First-principles data

[PBEsol] ordered Ge0.25Si0.75 (P3m1), -1.6% axial strain in the [0001] direction: lowest optical phonon frequency at Γ (imaginary shown as negative) = 73.35 cm-1
[PET-MAD-S 1.6+D3(BJ) (machine-learned potential)] Hf3ZrO8 (P-42m), -3.6% biaxial strain in the (001) plane, other dimensions held: lowest optical phonon frequency at Γ (imaginary shown as negative) = 105.5 cm-1
[MACE-MPA-0 (machine-learned potential)] CoPdPt (I4mm): lowest optical phonon frequency at Γ (imaginary shown as negative) = 102.9 cm-1
[MACE-MPA-0 (machine-learned potential)] CrGa2Mn (Fm-3m): lowest optical phonon frequency at Γ (imaginary shown as negative) = 100.9 cm-1
[MACE-MPA-0+D3(BJ) (machine-learned potential)] Al2LuO6Y (Imm2), constrained to the LaYAl2O6 lattice: lowest optical phonon frequency at Γ (imaginary shown as negative) = 40.91 cm-1
[PBEsol] O6ReW, 2D sheet: lowest optical phonon frequency at Γ (imaginary shown as negative) = 56.85 cm-1
[PBE] MgSnN2 (R3m), at 10 GPa: lowest optical phonon frequency at Γ (imaginary shown as negative) = 111.9 cm-1
[r2SCAN+D3(BJ)-ATM] ordered In0.2Sc0.8N (I4/m): lowest optical phonon frequency at Γ (imaginary shown as negative) = 173.2 cm-1, mean electronic dielectric constant ε∞ = 8.701